Calculations on the (1 0 0) face of RhCoP (P4/nmm) (t_film = 19.2 Å) with r2SCAN+rVV10 yield a calculated band gap of 0.00 eV.
Calculations on a (110)-oriented slab of Ti4IrCu (slab thickness of about 8 Å) with hybrid DFT (HSE06) yield a calculated band gap of 0.00 eV.
With DFT-LDA, we obtain for Ba4Cu2O4IClBr2 (Amm2) (remark: doubtful: it relaxed to a cell whose proportions differ from the given one's by over 8%) a calculated band gap of 0.00 eV.
Calculations on the (111) surface of TaH2 (Fm-3m) (15.6 Å film) with hybrid DFT (HSE06) yield a calculated band gap of 0.00 eV.
Calculations on the (10-10) face of RuB (P63/mmc) (t_film = 12.3 Å) with HSE12s yield a calculated band gap of 0.00 eV.
With hybrid DFT (HSE06), we obtain for the (110) surface of LiTl (Pm-3m) (7.2 Å film) a calculated band gap of 0.00 eV.
Calculations on Cs2MgCdSbAs (I212121) with hybrid DFT (HSE06) yield a calculated band gap of 1.01 eV.
Calculations on the (10-10) face of TaAu5 (P-62m) (t_film = 8.5 Å) with HSE12s yield a calculated band gap of 0.00 eV.
With DFT (PBEsol), we obtain for the (11-20) face of CoCu6Al (R-3m) (t_film = 8.0 Å) a calculated band gap of 0.00 eV.
Calculations on the (1 1 0) face of TiTa4W5 (P4/mmm) (t_film = 4.5 Å) with hybrid DFT (HSE06) yield a calculated band gap of 0.00 eV.
With hybrid DFT (HSE06), we obtain for the (110) surface of RuPdAs (F-43m) (8.1 Å film) a calculated band gap of 0.00 eV.
With HISS, we obtain for the (1 0 0) face of TiPt5 (Cmmm) (t_film = 5.8 Å) a calculated band gap of 0.00 eV.
With DFT-LDA, we obtain for a (110)-oriented slab of ZrTe (≈10 Å thick, Te → Se substitution at the outermost Te sites) a calculated band gap of 0.00 eV.
Calculations on V2Mo2S4TeSe3 (Pm) with HSE06+D3(BJ) yield a calculated band gap of 0.00 eV.
Calculations on the (11-20) face of Hf2ZrSiC4 (P3m1) (t_film = 7.0 Å) with DFT (PBEsol) yield a calculated band gap of 0.89 eV.
Experimentally, bulk Zr5Ga3 (D8_8 (Mn5Si3 type), P63/mcm) has a band gap of 0 eV (a metal, no gap). Calculations on the (1 0 1) face of Zr5Ga3 (I4/mcm) (t_film = 9.5 Å) with DFT (r2SCAN) yield a calculated band gap of 0.00 eV.
Calculations on the (10-10) face of MgIn2 (P-62m) (t_film = 9.7 Å) with DFT (PBEsol) yield a calculated band gap of 0.00 eV.
Measurements on PbCl2 (Pnma) find a band gap of 4.86 eV (orthorhombic, 5 K, from n=1 and n=2 excitons, assumed hydrogenic, exciton series). With evGW0@PBEsol, we obtain for cotunnite PbCl2 (Pnma) a calculated band gap of 4.43 eV.
With hybrid DFT (HSE06), we obtain for the (100) surface of HfGeO4 (P-421m) (6.9 Å film) a calculated band gap of 5.02 eV.
Calculations on a (001)-oriented slab of InVO4 (≈7 Å thick, O → S substitution at the outermost O sites) with DFT (PBEsol) yield a calculated band gap of 0.00 eV.
Calculations on the (0 1 0) face of Rb2Au2SeTe (Amm2) (t_film = 3.5 Å) with hybrid DFT (HSE06) (remark: doubtful: the cells may differ in a second way, such as a distortion that only some of them made, so their differences needn't come from the stated change) yield a calculated band gap of 2.20 eV.
With hybrid DFT (HSE06), we obtain for Hg3STe2 (Imm2) a calculated band gap of 0.00 eV.
Calculations on the (1 0 0) face of Ni4ZnAl (C2/m) (t_film = 11.5 Å) with HISS yield a calculated band gap of 0.00 eV.
Experiment gives bulk InSb (sphalerite, F-43m) a band gap of 0.18 eV (at Γ). Calculations on the (0 0 1) face of InSb (P42/mnm) (t_film = 11.6 Å) with hybrid DFT (HSE06) yield a calculated band gap of 0.77 eV.
With HSEsol, we obtain for the (101) surface of MgY5Sc4 (P4/mmm) (10.2 Å film) a calculated band gap of 0.00 eV.
Calculations on CdHgS2 (R3m) with HSE06@PBE yield a calculated band gap of 1.04 eV.
Calculations on the (1 1 0) face of TiTaNbRu3 (P4mm) (t_film = 6.5 Å) with HSE03 yield a calculated band gap of 0.00 eV.
Calculations on the (1 1 0) face of Au2Zn2Al (Cmc21) (t_film = 12.5 Å) with DFT (PBEsol) yield a calculated band gap of 0.00 eV.
Calculations on the (101) surface of Sc4ZrAg5 (P4/mmm) (9.9 Å film) with hybrid DFT (HSE06) yield a calculated band gap of 0.00 eV.
With hybrid DFT (HSE06), we obtain for HfTa2MoC4 (C2/m) a calculated band gap of 0.00 eV.
With HSE06+D3, we obtain for Bi4Se7S (Cm) a calculated band gap of 1.36 eV.
Calculations on Rh2Al2Si (P-3m1) with DFT (PBEsol) yield a calculated band gap of 0.00 eV.